Calculated properties

Q: What does PET-OMAD-S (machine-learned potential) give for Sc2PbGe (scandium lead germanide) (space group Pm, No. 6)?
A: The volume is 21.6 Å³/atom.

Task: estimate the LDA result for WNi4 (space group I4/m).
Answer: density of states within about 0.2 eV of the Fermi level 0.887 states/eV per atom

Q: What does r2SCAN give for intermetallic Au2CuSn (space group R3m, No. 160) (-0.5% equibiaxial strain in (10-10))?
A: The calculated band gap is 0.00 eV.

Task: estimate the r2SCAN result for MgZn2N2 (space group P-3m1) (-1% biaxial strain in the (0001) plane).
Answer: volume 10.8 Å³/atom

Task: estimate the r2SCAN result for Ag2ZnTiS3Te (space group Cm).
Answer: density 4.853 g/cm³, mean distance to the nearest neighbour 2.394 Å, lattice constant a 8.109 Å, lattice constant b 7.820 Å, lattice constant c 7.201 Å and β of the conventional cell 124.1 °

Task: estimate the LDA result for Rb2InGaH4 (rubidium indium gallium hydride) (space group Amm2, No. 38).
Answer: mean electron mass 0.12 m_e

Task: estimate the PBEsol result for In2CH2 (space group P-3m1, No. 164).
Answer: mean electron mass 0.14 m_e

Task: estimate the r2SCAN result for Hf2SnSiO8 (space group Cmm2, No. 35) (fixed Hf2SnTiO8 cell).
Answer: lowest optical phonon at the zone centre (negative if imaginary) 93.25 cm⁻¹

Q: What does r2SCAN give for BeMgCd2Te4 (space group Cm)?
A: The volume is 31.5 Å³/atom.

Task: estimate the HSE06 result for AlBPSb (space group P3m1).
Answer: calculated band gap 1.26 eV

Task: estimate the TPSS result for intermetallic Ni2GaAl (space group Fm-3m, No. 225).
Answer: volume 11.9 Å³/atom

Q: What does PBEsol give for CdMgZnSSe2 (space group Cc, No. 9) (under uniaxial strain of -0.75% in the [010] direction)?
A: The calculated smallest direct gap is 1.557 eV.